{"compound": "bulk solid CuBr", "space_group": "F-43m", "system": "etch reaction CuBr(s) + CO(g) → CuBr(CO)(g)", "method": "r²SCAN+rVV10", "overall reaction energy per atom removed [eV]": 0.36}
{"compound": "gas-phase proton-transfer reaction SiBr2I2 + HI → SiBrI3 + HBr", "method": "transition-state theory with Eckart tunneling on PBE0-D3(BJ)//ωB97X-D3(BJ)", "remark": "the same calculation in ωB97M-V missed its lab check on rates", "log10 of the high-pressure-limit rate constant (cm³ molecule⁻¹ s⁻¹) at 100 °C": -34.7, "log10 of the high-pressure-limit rate constant (cm³ molecule⁻¹ s⁻¹) at 200 °C": -30.2, "log10 of the high-pressure-limit rate constant (cm³ molecule⁻¹ s⁻¹) at 300 °C": -27.3, "log10 of the high-pressure-limit rate constant (cm³ molecule⁻¹ s⁻¹) at 400 °C": -25.2}
{"compound": "monoclinic ZrO2", "space_group": "P21/c", "system": "C on O's site next to Ge on Zr's site, charge +1, spin 1/2, on the O site with 4 Zr at a mean 2.21 Å, about C1 symmetry, nucleus: Ge with 3 O at 1.78 to 1.81 Å and 1 C at 1.90 Å, part of the defect, 1.9 Å from the atom with the most spin", "method": "HSE", "remark": "this charge is never the stable one; the isotropic part lacks core polarization", "isotropic ⁷³Ge hyperfine constant [MHz]": 29.0, "⁷³Ge anisotropic hf coupling A_aniso (A∥ = A_iso + 2A_aniso) [MHz]": -1.37}
{"compound": "zinc-blende ZnS", "space_group": "F-43m", "system": "antisite sulfur on the zinc sublattice, charge 0, atom: Zn with 4 S at 2.25 to 2.37 Å, 4.5 Å from the defect", "method": "r²SCAN", "ground-state Bader charge of Zn [e]": 0.93, "change in Zn Bader charge relative to the perfect crystal [e]": -0.01}
{"compound": "beta-gallium sesquioxide", "space_group": "C2/m", "system": "rhenium-for-gallium substitution, charge +3, spin 1/2, on the Ga site with 6 O at a mean 2.00 Å, about Cs symmetry, nucleus: O with 1 Re at 1.89 Å and 2 Ga at 1.96 Å, 1.89 Å from the atom with the most spin", "method": "HSE", "¹⁷O principal hyperfine coupling constant (smallest in magnitude) [MHz]": -0.96, "principal component of A(¹⁷O) with the second-largest magnitude [MHz]": 1.14, "largest-magnitude principal value of the ¹⁷O hyperfine tensor [MHz]": 7.38, "core contribution to the ¹⁷O Fermi contact term [MHz]": -3.06}
{"compound": "gas-phase dissociative ionization e⁻ + Hf(allyl)(NMe2)3 → Hf(NMe2)3⁺ + allyl + 2 e⁻", "method": "r²SCAN-D4//ωB97X-D3(BJ)", "remark": "not checked against measurements", "thermochemical threshold at 0 K [eV]": 8.00}
{"compound": "amorphous In-Zn oxide (In:Zn = 1:2)", "system": "In atom (with a share of the trapped electrons; neighbours O at 2.13, 2.14 and 2.16 Å; nearest metal Zn at 2.72 Å; 1.57 Å from the defect) at an O vacancy with one H 2.5 Å away (charge -1; as H on metal; the missing O was bonded to 1 In and 3 Zn; the metals nearest to the vacant site are In at 1.6 Å, Zn at 1.8 Å, Zn at 1.8 Å, Zn at 2.1 Å and In at 3.4 Å)", "method": "r²SCAN", "remark": "such values missed their lab check, which had only other elements; a learned potential made the glass; it may ionize in a larger cell; metals trap two of the electrons, and in HSE06 such forms are almost never as stable as charge +1", "¹¹⁵In nuclear quadrupole coupling constant (C_Q) [MHz]": 156, "electric-field-gradient (EFG) asymmetry η": 0.68}
{"compound": "clean (001) surface of monoclinic HfO2", "system": "ordered monolayer of the thiol C7H8S (R-SH → RS* + H*, R = benzyl, H* on a surface anion), 2.53 molecules per nm², 2 per cell", "method": "r²SCAN+rVV10 on rev-vdW-DF2 geometries", "remark": "this kind of calculation missed its lab check; such changes were mostly too negative; the surface may rebuild to a lower form; includes a rearrangement of the surface", "surface-dipole contribution to the work function change on coating (vacuum-level step, no band bending) [eV]": -0.58}
{"compound": "zinc-blende GaAs", "space_group": "F-43m", "system": "B on Ga's site next to O on As's site, charge +1, Cs symmetry, local vibrational mode: the 4th highest of 4", "method": "r²SCAN", "remark": "the structure may be metastable in r2SCAN", "mode kinetic energy fraction on the defect B": 0.53, "mode kinetic energy fraction on the defect O": 0.29, "mode KE fraction on one Ga (1.98 Å from defect O)": 0.05, "KE(As)/KE(mode) for As at 2.15 Å from defect B (higher ratio of 2 such atoms)": 0.05, "fraction of the mode's kinetic energy on an As atom 2.15 Å from the defect's B (smaller fraction of 2 such atoms)": 0.05, "vibration angle of the defect's B atom from a ⟨111⟩ direction [degrees]": 14}
{"compound": "Sn substituting for Si at the (113) twin boundary in C54 TiSi2", "system": "substituting for Si 1.8 Å from the boundary plane, one solute atom per 0.72 nm², with a the shortest axis and c the longest", "method": "r²SCAN", "remark": "not checked against measurements", "segregation energy relative to a substitutional site in bulk TiSi2 (negative = favorable segregation) [eV]": -0.49}
{"compound": "amorphous La2Si2O7 network", "system": "reaction La-O + H2 → La-H + H-O of one molecule with one La-O bond, at one 2.36 Å bond picked for a low transition state and for a low product, with the attacked La bonded to 7 O, and the leaving O to 3 La at angles of 109° and 110° to the bond", "method": "r²SCAN+rVV10", "remark": "not checked against measurements; a learned potential made the glass; the search is unsure in glasses with a metal", "reactant complex energy with respect to the isolated molecule and the empty glass [eV]": 0.01}
{"compound": "InP", "space_group": "F-43m", "system": "ordered alloy with Sn on 1 of 8 In sites, neutral In7SnP8 cell of symmetry F-43m, in tension along [111], other stresses relaxed", "method": "r²SCAN", "ε_trans along [1-10] at ε_axial = +1% [%]": -0.3, "ε_trans along [1-10] at ε_axial = +2.5% [%]": -0.8, "ε_trans along [1-10] at ε_axial = +5% [%]": -1.4, "ε_trans along [1-10] at ε_axial = +7.5% [%]": -1.9, "ε_trans along [1-10] at ε_axial = +10% [%]": -2.3, "ε_trans along [1-10] at ε_axial = +12.5% [%]": -2.6}
{"compound": "reaction Pt(CH3)3(Cp)* → Pt(CH2)(CH3)2(Cp)* + H* on Si-terminated PtSi(011) (axes b < a < c) precovered with 2.5 H per nm²", "system": "1.58 nm² cell", "method": "harmonic transition-state theory on r²SCAN+rVV10//rev-vdW-DF2", "remark": "the same calculation in rev-vdW-DF2 missed its lab check on clean surfaces' barriers; may be too fast, as any rise to the separated fragments isn't counted", "log10 of the rate constant of the forward reaction in s⁻¹ at 200 °C": 2.1, "log10 of the rate constant of the forward reaction in s⁻¹ at 300 °C": 3.7, "log10 of the rate constant of the forward reaction in s⁻¹ at 400 °C": 4.9}
{"compound": "Co adatom at a close-packed Rh(100) step", "method": "transition-state theory on RPBE with PBEsol's prefactor", "remark": "the same calculation in r2SCAN+rVV10 missed its lab check on barriers; the prefactor is assumed, and may be tenfold off", "exchange-mediated step-descent rate per path, 25 °C [s⁻¹]": 0.0065, "exchange-mediated step-descent rate per path, 100 °C [s⁻¹]": 5.9, "exchange-mediated step-descent rate per path, 250 °C [s⁻¹]": 14000, "exchange-mediated step-descent rate per path, 400 °C [s⁻¹]": 1e+06}
{"compound": "Al0.25Ga0.75N/Si3N4 heterostructure formed on the polar surfaces of Al0.25Ga0.75N", "system": "N atom (bonded to 4 Si at 1.78 to 1.95 Å; 3.5 Å from the defect's centre; 3.5 Å into the amorphous Si3N4 from the interface at the metal face (0001) of Al0.25Ga0.75N) at an N vacancy (charge +3; 5.3 Å into the amorphous Si3N4 from the interface at the N face (000-1) of Al0.25Ga0.75N) in a stack", "method": "HSE", "remark": "one small model of the interface; includes a wider rearrangement of the stack; atoms move off their sites", "q_IAO(N) in the ground state [e]": -1.02}
{"compound": "thermal ALD of MoSi2 on Si-terminated hexagonal MoSi2(10-11) from MoF6, then SiH3CH3", "system": "doses: 10 Pa for 2 s then 100 Pa for 10 s, with 5 s purges", "method": "a mean-field microkinetic model on rev-vdW-DF2 (worse than guessing on published processes)", "remark": "this model missed its lab check; some by-products' volatility is assumed; saturation is unsure, as dense layers rebuild the surface; self-limited growth, off the film's composition, with solid C favoured; the amount may depend on the film's assumed reach", "net Mo GPC at 400 °C [atoms/nm²]": 2.5, "net Si GPC at 400 °C [atoms/nm²]": 2.2}
{"compound": "clean AlAs(110) surface", "system": "reaction NH3(g) → NH2* + H* (dissociative adsorption; NH2 goes to the Al atom and H to the As atom) at two bonded surface atoms (bare Al and bare As), 1.36 nm² cell", "method": "r²SCAN+rVV10", "TS bond length of the new N-Al bond [Å]": 1.82, "TS bond length of the new H-As bond [Å]": 1.67, "saddle-point distance R(N···H) of the bond broken in the reaction [Å]": 1.67, "lower limit on νi of the TS imaginary mode [cm^-1]": 496}
{"compound": "vanadium metal", "space_group": "Im-3m", "system": "bound vacancy–fluorine pair, F next to 5 V, including the vacancy's formation, F taken from F2 gas", "method": "r²SCAN+rVV10 on rescaled r²SCAN geometries", "remark": "not checked against measurements; run without spin, though r2SCAN would give the crystal moments", "E_sol (no ZPE) [eV]": -1.21, "solution energy including r2SCAN zero-point energy [eV]": -1.18}
{"compound": "Hf0.5Zr0.5O2 + 6.25 at.% La + 6.25 at.% Ta (cation basis), orthorhombic Pbca, antipolar", "system": "clamped to the polar phase's (001) plane at +2% biaxial strain, in its own lowest orientation, one quasi-random Hf14Zr14La2Ta2O64 cell", "method": "r²SCAN+rVV10", "cell volume normalized per cation site [Å^3]": 34.59, "(σxx + σyy)/2 with z along the plane normal, tensile positive [GPa]": 7.6}
{"compound": "hydroxylated wurtzite ZnO(0001), with 5.6 bridging OH per nm²", "system": "surface Zn atom (bonded to 3 O, and to F of the adsorbate; 1.4 Å below the adsorbate-free surface's top heavy atom) beside intact adsorbed MoF6, coverage 0.92 per nm²", "method": "PBEsol ΔSCF on r²SCAN+rVV10 geometries", "remark": "its lab check passed, but had no case like this; the slab has an unscreened polarization field; partly dissociated, with a bond stretched by over 18%; the slab's own field lowers the top's lines by roughly 0.2 eV against the substrate's; its calibration, in a metal, may not carry over; a bond of the surface opens", "Zn 2p3/2 binding energy (referenced to the vacuum level of the adsorbate-free surface, calibrated to one measured line) [eV]": 1023.95}
{"compound": "gallium(III) antimonide", "system": "cobalt in an interstitial position, with the pure elements as reservoirs", "method": "rev-vdW-DF2 with HSE06 band edges", "remark": "an unsure finite-size correction; a lower state may be missing; not checked against measurements", "defect formation enthalpy with the Fermi energy at midgap [eV]": 2.26, "energetically most favorable charge state, Fermi level halfway between VBM and CBM [e]": 1}
{"compound": "non-crystalline In-Zn oxide of metal composition In:Zn = 1:1", "system": "O atom (bonded to 2 In and 3 Zn at 1.91 to 2.43 Å), defect-free, quenched sample 5", "method": "HSE06 on r²SCAN geometries", "remark": "such values missed their lab check; a learned potential made the glass; the sign means little, as η is near 1", "NQCC C_Q for ¹⁷O [MHz]": 1.64}
{"compound": "adsorbate-free Ru(0001)", "system": "band of the skeletal bend at N bonded to two C and Ru (mixed with the skeletal bend at Ru bonded to N and 9 Ru; one mode per cell) at the reacting site after the step SiH3(NiPr2) → SiH3* + NiPr2*, 1.0 nm² cell", "method": "r²SCAN+rVV10", "remark": "not checked against measurements; the product may have lower forms", "IR intensity per cell from the dynamic dipole normal to the surface [km/mol]": 2.2}
{"compound": "elemental silicon", "system": "complex of a substitutional aluminum impurity and a substitutional gold impurity, in its lowest form at each charge", "method": "DD-r²SCAN", "remark": "the spin is unsure", "charge-state transition level (0/-) referenced to the VBM [eV]": 0.59, "pressure coefficient of the (0/-1) transition level relative to the valence band maximum [meV/GPa]": -4, "pressure coefficient of the depth of the (0/-1) charge transition level below the conduction band edge [meV/GPa]": -13}
{"compound": "non-crystalline Ga-Zn oxide of metal composition Ga:Zn = 2:1", "system": "O atom (bonded to 2 Ga and 2 Zn; 3.18 Å from the defect) at an O vacancy holding one H (charge -1; as H on metal; the missing O was bonded to 2 Ga and 2 Zn; nearest metals Ga at 1.8 Å, Zn at 2.1 Å, Zn at 2.1 Å, Ga at 2.4 Å and Ga at 3.3 Å)", "method": "r²SCAN", "remark": "such values missed their lab check; a learned potential made the glass; metals trap two of the electrons; includes a lasting rearrangement of the glass", "NQCC C_Q for ¹⁷O [MHz]": 2.26, "electric-field-gradient (EFG) asymmetry η": 0.87}
{"compound": "aqueous cleavage of the Si-O bond of Si(NH2)3-OSiH3 (a cluster model of silicon oxynitride) by HO2⁻ (keeping its O-O bond)", "system": "3 further explicit waters, etchant at 1 mol/L, associative path", "method": "PBE0-D3(BJ)/SMD//B3LYP-D4", "remark": "this method missed its lab check", "ΔG(separated reactants → adduct IM3) at 25 °C [kJ mol⁻¹]": 18.9, "Gibbs free energy of the fourth transition state (Si-O bond cleavage) relative to the separated reactants at 25 °C [kJ mol⁻¹]": 59.3, "Gibbs free energy of the product complex relative to the separated reactants at 25 °C [kJ mol⁻¹]": 1.8}
{"compound": "OH-covered bixbyite In2O3(111), bridging OH site density 3.4 per nm²", "system": "reaction O-H* + GaMe3 → O-GaMe2* + CH4 (first ligand exchange), 1.78 nm² cell", "method": "HSE06-D3(BJ)//r²SCAN+rVV10", "remark": "r2SCAN+rVV10 missed its lab check on barriers; a higher saddle may lie on the way", "activation barrier relative to the adsorbed state [eV]": 1.05, "ΔETS with reactants at infinite separation as reference [eV]": -0.51, "reverse barrier relative to an intermediate state [eV]": 1.63, "max(Ej − Ei) over all states i and later states j of the reaction path, including the desorbed state [eV]": 1.05}
{"compound": "hydroxylated (001) surface of anatase TiO2 with 4.7 terminal OH groups per nm²", "system": "Cl atom (in Cl3Zr; bonded to Zr; accepting an H bond from O; one of 3 alike) of the adsorbed product of the step O-H* + ZrCl4 → O-ZrCl3* + HCl, coverage 0.78 per nm²", "method": "r²SCAN+rVV10", "remark": "the real surface's full reconstruction is left out; the product may have lower forms", "interatomic distance between bonded Cl and Zr atoms [Å]": 2.44, "H···A contact length of the accepted hydrogen bond (D = O) [Å]": 2.27, "height relative to the topmost heavy atom of the surface before adsorption [Å]": 2.5}
{"compound": "non-crystalline Ga-Zn oxide of metal composition Ga:Zn = 5:1", "system": "O atom (neighbours Ga at 1.81 Å (which has 4 O), Ga at 1.90 Å (3 O), Zn at 1.96 Å (4 O); 3.1 Å from the defect) at an O vacancy (charge 0; the missing O was bonded to 3 Ga; nearest metals Ga at 1.5 Å, Ga at 1.5 Å, Ga at 2.4 Å, Ga at 2.9 Å and Ga at 3.3 Å)", "method": "r²SCAN", "remark": "such values missed their lab check; a learned potential made the glass", "NQCC C_Q for ¹⁷O [MHz]": 5.43, "electric-field-gradient (EFG) asymmetry η": 0.38}
{"compound": "amorphous In-Ga oxide (In:Ga = 1:5)", "system": "Ga atom (bonded to 4 O; 3.42 Å from the defect) at an O vacancy holding one H (charge +1; as H on metal; the missing O was bonded to 3 Ga; nearest metals Ga at 1.9 Å, Ga at 2.2 Å, Ga at 2.5 Å, Ga at 3.4 Å and Ga at 3.4 Å)", "method": "LAK on r²SCAN geometries", "remark": "such values missed their lab check; a learned potential made the glass; includes a lasting rearrangement of the glass", "⁷¹Ga C_Q [MHz]": 22.5}
{"compound": "gaseous Nb(NtBu)Cl2", "system": "name: (tert-butylimido)dichloroniobium", "method": "binary-encounter-Bethe (BEB) theory on G0W0 levels//ωB97X-D3(BJ)", "remark": "not checked against measurements", "total electron-impact ionization cross section at 70 eV [Å²]": 25.4, "total electron-impact ionization cross section at 100 eV [Å²]": 24.5, "total electron-impact ionization cross section at 200 eV [Å²]": 19.2, "total electron-impact ionization cross section at 500 eV [Å²]": 11.2, "total electron-impact ionization cross section at 1000 eV [Å²]": 6.73}
{"compound": "gallium mononitride", "system": "complex of an aluminum-for-gallium substitution and a beryllium-for-gallium substitution, charge 0, spin 1/2, about Cs symmetry, nucleus: N with 4 Ga at 1.95 Å, 2.99 Å from the atom with the most spin, mean of 2 alike", "method": "PBEsol on HSE06 geometries", "a_iso(¹⁴N) [MHz]": 2.77, "axial part b of the ¹⁴N hyperfine interaction (A∥ = a_iso + 2b) [MHz]": 2.84, "quadrupolar coupling constant CQ for nitrogen-14 [MHz]": 0.26, "net spin within the atom's Voronoi cell [electrons]": 0.053}